First-principles data

Q: What does r2SCAN ΔSCF give for the nearest metal to an H on metal at an O vacancy holding two H (charge 0) in amorphous In-Ga oxide (In:Ga = 1:1) (remark: not checked against measurements; a learned potential made the glass; some sites include a lasting rearrangement of the glass)?
A: The site-averaged In 3d CLS (7 In sites, site BE minus mean In BE in the defect-free film) is -0.03 eV, the min. ΔBE(In 3d) (7 In sites, vs. mean In BE of the defect-free film) is -0.32 eV, the In 3d binding energy minus its mean over In atoms in the defect-free film, highest of 7 sites where the atom in question is In is 0.25 eV and the 1σ scatter in ΔEB(In 3d) over 7 sites where the atom is In is 0.20 eV.

Task: estimate the LC-ωPBE-D3(BJ)/SMD//B3LYP-D4 result for H3O⁺-assisted cleavage of the Ge–N bond in GeF3-NH2 (a model cluster for the oxidized germanium nitride surface) by HF in water (3 further explicit waters, etchant at 1 mol/L, its parts already together, associative path) (remark: this method missed its lab check).
Answer: effective activation Gibbs energy at 25 °C (maximum rise above the lowest preceding minimum, reactants included) 101.9 kJ mol⁻¹ and common logarithm of the transition-state theory (TST) rate per bond per second with 1 molar pre-associated etchant at 25 °C -5.1

Task: estimate the DD-PBE0 on HSE06 geometries result for a Mg–H defect pair (Mg_Al–H_i) in aluminium nitride (charge +1, spin 1/2, about Cs symmetry, nucleus: Al with 4 N at 1.87 to 1.91 Å, 1.91 Å from the atom with the most spin, mean of 2 alike) (remark: the isotropic part lacks core polarization).
Answer: isotropic hyperfine parameter a for ²⁷Al -24.9 MHz and ²⁷Al anisotropic hyperfine constant b (A∥ = a + 2b) 0.90 MHz

Q: What does HSE06 give for a Mg–P defect pair (Mg_Si–P_Si) in beta-trisilicon tetranitride (in its lowest form at each charge) (remark: the supercell may bias an open shell's anisotropy; not checked against measurements)?
A: The formation energy change ΔE_form of the defect in charge state 0 for a -1.5% hydrostatic change in cell volume is 152 meV, the formation energy change ΔE_form of the defect in charge state 0 for a +1.5% hydrostatic change in cell volume is -155 meV, the change in defect formation energy at -2% biaxial strain in the (001) plane for charge state 0 is 263 meV, the change in defect formation energy at +2% biaxial strain in the (001) plane for charge state 0 is -357 meV, the formation energy at -1% strain under [100] uniaxial stress relative to the unstrained crystal, charge state 0, energetically most favourable orientation is 8 meV and the formation energy at +1% strain under [100] uniaxial stress relative to the unstrained crystal, charge state 0, energetically most favourable orientation is -79 meV.

Q: What does r2SCAN+rVV10 give for F-covered ZrN(100) at a coverage of 7.2 F atoms/nm², starting from the clean surface (0.84 nm² cell) (remark: from a provisional projection)?
A: The ICOHP(F-Zr), mean for added F bonded to 1 Zr is -7.11 eV and the mean BO(F–Zr) by ICOBI, added F bonded to 1 Zr is 0.91.

Task: estimate the RPBE//r2SCAN+rVV10 result for the reaction SnH4(g) → SnH3* + H* (dissociative adsorption) at two top atoms that face each other across a trough (bare Si and bare Si) on Si(110) surface with all other surface sites capped by H (1.25 nm² cell) (remark: not checked against measurements).
Answer: E_ads before reaction (negative = bound) 0.14 eV and energy change on going from the separated reactants to the product -2.11 eV

Q: What does r2SCAN on HSE06 geometries give for a Mg–vacancy defect pair (Mg_Hf–V_O) in ferroelectric orthorhombic hafnium(IV) oxide (charge -1, spin 1/2, on the O site with 3 Hf at a mean 2.10 Å, about C1 symmetry, nucleus: Hf with 6 O at 2.01 to 2.23 Å, 3.56 Å from the atom with the most spin) (remark: hardly checked against measurements for such a metal; the electron may be partly the host's own; the orbital term is left out, and may be large; the isotropic part lacks core polarization)?
A: The A_iso(¹⁷⁷Hf) is 101 MHz and the ¹⁷⁷Hf dipolar HFC A_dip (A∥ = A_iso + 2A_dip) is 10.1 MHz.

Q: What does ωB97M-V/C-PCM//B3LYP-D4 give for the aqueous cleavage of the Si-O bond of Si(OH)3-OH by OH⁻ with N(CH3)4⁺ (3 further explicit waters, etchant at 1 mol/L, its parts already together, associative path) (remark: this method missed its lab check)?
A: The effective activation Gibbs energy at 25 °C (maximum rise above the lowest preceding minimum, reactants included) is 48.4 kJ mol⁻¹ and the common logarithm of the transition-state theory (TST) rate per bond per second with 1 molar pre-associated etchant at 25 °C is 4.3.

Task: estimate the PBEsol result for IrSi (Pnma) (MnP-type structure, axes b < a < c, in shear on (101) along [010], other stresses relaxed) (remark: the same calculation in r2SCAN missed its lab check; in r2SCAN an instability sets in before the peak).
Answer: ideal shear strength τ_max (first peak of true stress vs. strain) 11.9 GPa

Q: What does r2SCAN give for O-vacancy defect near the interface between HfSiO4 and Si(001) (5.6 Å into the amorphous HfSiO4 from interface 1, the upper (001) face of Si against HfSiO4, at a site bonded to 1 Hf + 1 Si) (remark: one site in one model; shallow levels aren't counted)?
A: The Fermi-level-independent charge state within the band gap of Si is 0.00 e.

Q: What does TASK give for a C dangling bond (backed by three C, a C on a Si site of the top layer) with As in place of the C near the interface of SiO2 on the polar faces of 4H-SiC (model 4) (1.1 Å into the 4H-SiC from interface 1, the Si face, (0001), of 4H-SiC against SiO2) (remark: one site in one model; one charge is only metastable; the same calculation in HSE06 missed its lab check)?
A: The position of the +2/+1 charge transition level relative to the valence-band maximum of 4H-SiC is -0.90 eV, the position of the +1/0 charge transition level relative to the valence-band maximum of 4H-SiC is -0.29 eV and the position of the 0/-2 charge transition level relative to the valence-band maximum of 4H-SiC is 3.70 eV.

Task: estimate the LAK ΔSCF on r2SCAN geometries result for an In atom (neighbours O at 2.07, 2.15, 2.19, 2.29 and 2.42 Å; H at 1.91 Å; nearest metal In at 3.22 Å; 1.91 Å from the defect) at an O vacancy holding one H (charge -1; as H on metal; the missing O was bonded to 3 In; nearest metals In at 1.8 Å, In at 2.1 Å, In at 2.4 Å, In at 3.4 Å and In at 3.6 Å) in amorphous In-Zn oxide (In:Zn = 5:1) (remark: not checked against measurements; a learned potential made the glass; it may ionize in a larger cell; metals trap two of the electrons, and in HSE06 such forms are almost never as stable as charge +1; without the cell's charged background, about 0.2 eV higher per unit of positive charge).
Answer: ΔEB(In 3d) with respect to the pristine-film In average 0.10 eV

Q: What does optB88-vdW//rev-vdW-DF2 give for the reaction Ru(Me-amd)2(CO)2* → Ru(CH3NC(CH3)NCH2)(Me-amd)(CO)2* + H* on Ru(0001) precovered with 23.9 B per nm² (1.59 nm² cell, Me-amd: N,N'-dimethylacetamidinate) (remark: the same calculation in rev-vdW-DF2 missed its lab check on clean surfaces' barriers; the saddle has no imaginary mode on a rigid slab; the surface itself rearranges; the search may have missed a lower arrangement of the layer)?
A: The Ea,app (from the gas-phase reactant) is -2.03 eV.

Task: estimate the PBE0-D3(BJ)/SMD//B3LYP-D4 result for Ga–P bond cleavage in Ga(OH)2(H2O)-PH2 (a cluster model of GaP) by H3PO4 in aqueous solution (6 further explicit waters, etchant at 1 mol/L, a path on which the metal first binds the new group) (remark: this method missed its lab check; the metal has fewer neighbors than in many solids, so may react far more easily than its film; the metal may hold too few waters; ωB97M-V's barriers on metals are below measured ones).
Answer: effective activation Gibbs energy at 25 °C (maximum rise above the lowest preceding minimum, reactants included) 55.8 kJ mol⁻¹ and log10 of the pseudo-first-order Eyring rate constant per bond in s⁻¹ at 25 °C and 1 mol/L etchant 3.0

Task: estimate the RPBE result for B grain-boundary diffusion in fcc Rh along the Σ5 (310)[001] symmetric tilt boundary (remark: the same calculation in r2SCAN missed its lab check).
Answer: activation enthalpy of diffusion in the [001] direction, including any defect formation enthalpy 1.05 eV, activation enthalpy of diffusion in the [1-30] direction, including any defect formation enthalpy 0.89 eV, activation energy in the easiest direction minus the bulk value -1.15 eV and lowest grain-boundary diffusion activation energy relative to bulk, including the segregation energy -2.08 eV

Task: estimate the r2SCAN on r2SCAN+rVV10 geometries result for one triplet O2 molecule in CaMgSi2O6 in non-crystalline form (at one cell's bottleneck, in a ring of 2 Ca, 1 Mg, 3 Si and 6 O atoms, centred 1.74 Å from the nearest atom of the undisturbed glass, closest contact O to O 2.30 Å) (remark: not checked against measurements; a learned potential made the glass; bonds of the glass change; the search can miss sites where the gas takes an electron or reacts; a lower path may be missing).
Answer: permeation activation energy EP (maximum along the most favorable pathway through the glass, measured from the free gas) 3.07 eV and percolation barrier for diffusion through the glass, measured from the deepest site 2.42 eV